Within rev-vdW-DF2, the reaction Co(CH3C(O)CHC(CH2)O)(acac)* → Co(acac)* + CH3C(O)CHC(CH2)O* on Si-terminated CoSi2(111) (acac: acetylacetonate) (remark: the saddle has no imaginary mode on a rigid slab; the barrier may be too low, as DFT didn't follow the whole path) is found to have a q_ads(TS), net Bader charge of -2.44 e and a change in forward activation energy on including zero-point energy of 0.00 eV.